Simulation summary

At the DFT-r2SCAN level, the Hf-Zr-Pt compound Hf₃ZrPt₂ (P4mm, tetragonal) shows a number of electrons in occupied 5d states per Hf atom of 3.0, a centre of gravity of the occupied Hf 5d states with respect to the Fermi energy of -2.16 eV, a number of electrons in occupied 4d states per Zr atom of 3.1, a centre of gravity of the occupied Zr 4d states with respect to the Fermi energy of -1.95 eV, a number of electrons in occupied 5d states per Pt atom of 8.9 and a centre of gravity of the occupied Pt 5d states with respect to the Fermi energy of -4.11 eV.
According to r2SCAN+rVV10, AsInSe (Pnma, orthorhombic) has a number of electrons in occupied 5s states per In atom of 1.1, a normalized first moment of the occupied In 5s projected density of states about the VBM of -5.67 eV, a number of electrons in occupied 5p states per In atom of 1.6, a number of electrons in occupied 4s states per As atom of 1.7, a normalized first moment of the occupied As 4s projected density of states about the VBM of -10.01 eV and a number of electrons in occupied 4p states per As atom of 3.3.
According to DFT-r2SCAN, Sc3RuAu2 (P4/mmm) has a number of electrons in occupied 3d states per Sc atom of 1.8, a centre of gravity of the occupied Sc 3d states with respect to the Fermi energy of -2.27 eV, a number of electrons in occupied 4d states per Ru atom of 7.5, a centre of gravity of the occupied Ru 4d states with respect to the Fermi energy of -2.06 eV, a number of electrons in occupied 5d states per Au atom of 9.6 and a centre of gravity of the occupied Au 5d states with respect to the Fermi energy of -5.25 eV.
At the r2SCAN+rVV10 level, Cl₂Mg₃O₆Te₂ (C2/m, monoclinic) shows a number of electrons in occupied 5s states per Te atom of 1.3, a normalized first moment of the occupied Te 5s projected density of states about the VBM of -7.82 eV, a number of electrons in occupied 5p states per Te atom of 1.9, a normalized first moment of the occupied Te 5p projected density of states about the VBM of -3.84 eV, a number of electrons in occupied 3p states per Cl atom of 5.7 and a normalized first moment of the occupied Cl 3p projected density of states about the VBM of -1.05 eV.
According to r2SCAN+rVV10, K2NaScCl6 (P21/c) has a number of electrons in occupied 3p states per K atom of 6.0, a normalized first moment of the occupied K 3p projected density of states about the VBM of -10.90 eV, a number of electrons in occupied 3d states per Sc atom of 1.5, a number of electrons in occupied 3p states per Cl atom of 5.6 and a normalized first moment of the occupied Cl 3p projected density of states about the VBM of -1.00 eV.
At the DFT-r2SCAN level, the Dy-Mn-Sn compound DyMn₆Sn₆ (P6/mmm, hexagonal) shows a number of electrons in occupied 5d states per Dy atom of 2.4, a centre of gravity of the occupied Dy 5d states with respect to the Fermi energy of -2.56 eV, a number of electrons in occupied 3d states per Mn atom of 5.7, a centre of gravity of the occupied Mn 3d states with respect to the Fermi energy of -2.79 eV, a number of electrons in occupied 5s states per Sn atom of 1.5 and a centre of gravity of the occupied Sn 5s states with respect to the Fermi energy of -7.70 eV.
At the DFT-r2SCAN level, VWP₂ (vanadium tungsten phosphide) (P3̄m1, trigonal) shows a number of electrons in occupied 3d states per V atom of 4.2, a centre of gravity of the occupied V 3d states with respect to the Fermi energy of -2.42 eV, a number of electrons in occupied 5d states per W atom of 5.2, a centre of gravity of the occupied W 5d states with respect to the Fermi energy of -3.61 eV, a number of electrons in occupied 3p states per P atom of 3.5 and a centre of gravity of the occupied P 3p states with respect to the Fermi energy of -4.86 eV.
At the DFT-r2SCAN level, the Hf-Fe-Pd compound HfFe₂Pd₈ (C2/m, monoclinic) shows a number of electrons in occupied 5d states per Hf atom of 2.7, a centre of gravity of the occupied Hf 5d states with respect to the Fermi energy of -3.29 eV, a number of electrons in occupied 3d states per Fe atom of 6.4, a centre of gravity of the occupied Fe 3d states with respect to the Fermi energy of -3.86 eV, a number of electrons in occupied 4d states per Pd atom of 9.3 and a centre of gravity of the occupied Pd 4d states with respect to the Fermi energy of -3.11 eV.
According to DFT-r2SCAN, Er₅Co₂Te₂ (erbium cobalt telluride) (Cmcm, orthorhombic) has a number of electrons in occupied 5d states per Er atom of 2.1, a centre of gravity of the occupied Er 5d states with respect to the Fermi energy of -2.15 eV, a number of electrons in occupied 3d states per Co atom of 7.9, a centre of gravity of the occupied Co 3d states with respect to the Fermi energy of -1.93 eV, a number of electrons in occupied 5s states per Te atom of 1.7 and a centre of gravity of the occupied Te 5s states with respect to the Fermi energy of -12.37 eV.
At the r2SCAN+U level, Ac₂NiNpO₈ (actinium nickel neptunium oxide) (P1̄, triclinic) shows a number of electrons in occupied 3d states per Ni atom of 8.0, a normalized first moment of the occupied Ni 3d projected density of states about the VBM of -3.35 eV, a number of electrons in occupied 6d states per Ac atom of 1.0, a normalized first moment of the occupied Ac 6d projected density of states about the VBM of -2.70 eV, a number of electrons in occupied 5f states per Ac atom of 0.4 and a normalized first moment of the occupied Ac 5f projected density of states about the VBM of -2.13 eV.
At the DFT-r2SCAN level, the Mg-Ag-Au compound Mg₂AgAu₃ (C2/m, monoclinic) shows a number of electrons in occupied 4d states per Ag atom of 9.9, a centre of gravity of the occupied Ag 4d states with respect to the Fermi energy of -5.18 eV, a number of electrons in occupied 5d states per Au atom of 9.8 and a centre of gravity of the occupied Au 5d states with respect to the Fermi energy of -4.73 eV.
According to r2SCAN+rVV10, C20H12Br2N2 (P-1) has a number of electrons in occupied 2p states per C atom of 2.8, a normalized first moment of the occupied C 2p projected density of states about the VBM of -4.90 eV, a number of electrons in occupied 1s states per H atom of 0.7, a normalized first moment of the occupied H 1s projected density of states about the VBM of -5.82 eV, a number of electrons in occupied 2p states per N atom of 3.5 and a normalized first moment of the occupied N 2p projected density of states about the VBM of -3.63 eV.
According to r2SCAN+U, Li₂LaCeF₈ (lithium lanthanum cerium fluoride) (I4̄, tetragonal) has a number of electrons in occupied 4f states per Ce atom of 1.2, a normalized first moment of the occupied Ce 4f projected density of states about the VBM of -0.32 eV, a number of electrons in occupied 2p states per F atom of 5.6 and a normalized first moment of the occupied F 2p projected density of states about the VBM of -5.47 eV.
According to DFT-r2SCAN, Ho₃ScO₆ (holmium scandium oxide) (R3̄, rhombohedral) has a number of electrons in occupied 5d states per Ho atom of 1.2, a normalized first moment of the occupied Ho 5d projected density of states about the VBM of -2.03 eV, a number of electrons in occupied 3d states per Sc atom of 1.2, a normalized first moment of the occupied Sc 3d projected density of states about the VBM of -2.02 eV, a number of electrons in occupied 2p states per O atom of 4.9 and a normalized first moment of the occupied O 2p projected density of states about the VBM of -1.46 eV.
At the DFT-r2SCAN level, the Y-Rh-Pd compound Y₃RhPd₂ (P4/mmm, tetragonal) shows a number of electrons in occupied 4d states per Y atom of 2.0, a centre of gravity of the occupied Y 4d states with respect to the Fermi energy of -2.52 eV, a number of electrons in occupied 4d states per Rh atom of 8.4, a centre of gravity of the occupied Rh 4d states with respect to the Fermi energy of -2.46 eV, a number of electrons in occupied 4d states per Pd atom of 9.3 and a centre of gravity of the occupied Pd 4d states with respect to the Fermi energy of -3.49 eV.
At the r2SCAN+rVV10 level, C15H14N4O6 (P-1) shows a number of electrons in occupied 2p states per N atom of 2.5 and a normalized first moment of the occupied N 2p projected density of states about the VBM of -6.67 eV.
According to DFT-r2SCAN, Cu₅ZnSi (copper zinc silicide) (Cmcm, orthorhombic) has a number of electrons in occupied 3d states per Cu atom of 9.8, a centre of gravity of the occupied Cu 3d states with respect to the Fermi energy of -3.51 eV, a number of electrons in occupied 3d states per Zn atom of 10, a centre of gravity of the occupied Zn 3d states with respect to the Fermi energy of -7.77 eV, a number of electrons in occupied 3p states per Si atom of 3.6 and a centre of gravity of the occupied Si 3p states with respect to the Fermi energy of -4.41 eV.
According to DFT-r2SCAN, LiSi2N3 (Cmc21) has a number of electrons in occupied 3p states per Si atom of 1.1, a normalized first moment of the occupied Si 3p projected density of states about the VBM of -4.82 eV, a number of electrons in occupied 2p states per N atom of 4.6 and a normalized first moment of the occupied N 2p projected density of states about the VBM of -3.24 eV.
At the DFT-r2SCAN level, the Ti-Co-Al compound Ti₁₂CoAl₃ (P4/mmm, tetragonal) shows a number of electrons in occupied 3d states per Ti atom of 3.0, a centre of gravity of the occupied Ti 3d states with respect to the Fermi energy of -1.29 eV, a number of electrons in occupied 3d states per Co atom of 7.7, a centre of gravity of the occupied Co 3d states with respect to the Fermi energy of -2.24 eV, a number of electrons in occupied 3p states per Al atom of 2.7 and a centre of gravity of the occupied Al 3p states with respect to the Fermi energy of -2.45 eV.
According to DFT-r2SCAN, Ag6AlSb (P4/mmm) has a number of electrons in occupied 5p states per Sb atom of 3.9 and a centre of gravity of the occupied Sb 5p states with respect to the Fermi energy of -3.36 eV.
At the DFT-r2SCAN level, the Y-Ni-Ru-Ga compound YNiRu₂Ga₄ (R3̄m, rhombohedral) shows a number of electrons in occupied 4d states per Y atom of 2.1, a centre of gravity of the occupied Y 4d states with respect to the Fermi energy of -2.13 eV, a number of electrons in occupied 3d states per Ni atom of 8.9, a centre of gravity of the occupied Ni 3d states with respect to the Fermi energy of -2.15 eV, a number of electrons in occupied 4d states per Ru atom of 7.5 and a centre of gravity of the occupied Ru 4d states with respect to the Fermi energy of -2.20 eV.
At the DFT-r2SCAN level, Rh3Pt2Ga3 (Immm) shows a number of electrons in occupied 4d states per Rh atom of 8.4, a centre of gravity of the occupied Rh 4d states with respect to the Fermi energy of -2.57 eV, a number of electrons in occupied 5d states per Pt atom of 9.0, a centre of gravity of the occupied Pt 5d states with respect to the Fermi energy of -3.44 eV, a number of electrons in occupied 4s states per Ga atom of 1.0 and a centre of gravity of the occupied Ga 4s states with respect to the Fermi energy of -7.82 eV.
According to DFT-r2SCAN, Ag₂SnF₇ (silver tin fluoride) (C2/c, monoclinic) has a number of electrons in occupied 4d states per Ag atom of 9.6, a normalized first moment of the occupied Ag 4d projected density of states about the VBM of -1.49 eV, a number of electrons in occupied 5s states per Sn atom of 0.6, a normalized first moment of the occupied Sn 5s projected density of states about the VBM of -7.53 eV, a number of electrons in occupied 5p states per Sn atom of 0.7 and a normalized first moment of the occupied Sn 5p projected density of states about the VBM of -5.16 eV.
According to DFT-r2SCAN, Rh₄ZnB₃ (rhodium zinc boride) (Pmmm, orthorhombic) has a number of electrons in occupied 4d states per Rh atom of 8.2, a centre of gravity of the occupied Rh 4d states with respect to the Fermi energy of -3.47 eV, a number of electrons in occupied 3d states per Zn atom of 10, a centre of gravity of the occupied Zn 3d states with respect to the Fermi energy of -7.52 eV, a number of electrons in occupied 2p states per B atom of 2.3 and a centre of gravity of the occupied B 2p states with respect to the Fermi energy of -4.71 eV.
At the DFT-r2SCAN level, As₃CuGe₂ (Imm2, orthorhombic) shows a number of electrons in occupied 3d states per Cu atom of 9.7, a centre of gravity of the occupied Cu 3d states with respect to the Fermi energy of -3.21 eV, a number of electrons in occupied 4s states per Ge atom of 1.4, a centre of gravity of the occupied Ge 4s states with respect to the Fermi energy of -9.98 eV, a number of electrons in occupied 4p states per Ge atom of 2.4 and a number of electrons in occupied 4s states per As atom of 1.6.
At the r2SCAN+rVV10 level, NaTl2In3Cl6 (C2/m) shows a number of electrons in occupied 6s states per Tl atom of 1.9, a normalized first moment of the occupied Tl 6s projected density of states about the VBM of -4.25 eV, a number of electrons in occupied 6p states per Tl atom of 0.9, a number of electrons in occupied 5s states per In atom of 1.8, a normalized first moment of the occupied In 5s projected density of states about the VBM of -2.65 eV and a number of electrons in occupied 5p states per In atom of 0.9.
According to r2SCAN+rVV10, Ag₂Br₈NaSb (P2/m, monoclinic) has a number of electrons in occupied 4d states per Ag atom of 9.7, a centre of gravity of the occupied Ag 4d states with respect to the Fermi energy of -3.04 eV, a number of electrons in occupied 5s states per Sb atom of 1.7, a centre of gravity of the occupied Sb 5s states with respect to the Fermi energy of -9.20 eV, a number of electrons in occupied 5p states per Sb atom of 2.2 and a number of electrons in occupied 4p states per Br atom of 5.4.
At the r2SCAN+U level, MnSb3(PO4)6 (P1) shows a number of electrons in occupied 3d states per Mn atom of 4.8, a normalized first moment of the occupied Mn 3d projected density of states about the VBM of -3.66 eV, a number of electrons in occupied 5s states per Sb atom of 0.6, a normalized first moment of the occupied Sb 5s projected density of states about the VBM of -11.56 eV, a number of electrons in occupied 5p states per Sb atom of 1.1 and a normalized first moment of the occupied Sb 5p projected density of states about the VBM of -8.14 eV.
At the DFT-r2SCAN level, the La-Ir-Pt-Au compound La₄IrPtAu₂ (P2/m, monoclinic) shows a number of electrons in occupied 5d states per La atom of 2.0, a centre of gravity of the occupied La 5d states with respect to the Fermi energy of -2.68 eV, a number of electrons in occupied 4f states per La atom of 0.2, a centre of gravity of the occupied La 4f states with respect to the Fermi energy of -2.42 eV, a number of electrons in occupied 5d states per Ir atom of 8.1 and a centre of gravity of the occupied Ir 5d states with respect to the Fermi energy of -2.60 eV.
According to DFT-r2SCAN, La₃Ce₂PuN₆ (lanthanum cerium plutonium nitride) (C2/m, monoclinic) has a number of electrons in occupied 2p states per N atom of 3.9 and a centre of gravity of the occupied N 2p states with respect to the Fermi energy of -2.67 eV.
At the r2SCAN+rVV10 level, C5H5Ag2Cl2NS (P21/c) shows a number of electrons in occupied 1s states per H atom of 0.6, a normalized first moment of the occupied H 1s projected density of states about the VBM of -7.10 eV, a number of electrons in occupied 3p states per S atom of 4.4, a normalized first moment of the occupied S 3p projected density of states about the VBM of -2.98 eV, a number of electrons in occupied 3p states per Cl atom of 5.6 and a normalized first moment of the occupied Cl 3p projected density of states about the VBM of -2.53 eV.
According to DFT-r2SCAN, Ba₃ThF₁₀ (barium thorium fluoride) (Cmcm, orthorhombic) has a number of electrons in occupied 5p states per Ba atom of 5.9, a normalized first moment of the occupied Ba 5p projected density of states about the VBM of -8.53 eV, a number of electrons in occupied 6d states per Th atom of 1.2, a normalized first moment of the occupied Th 6d projected density of states about the VBM of -2.33 eV, a number of electrons in occupied 5f states per Th atom of 0.6 and a normalized first moment of the occupied Th 5f projected density of states about the VBM of -1.46 eV.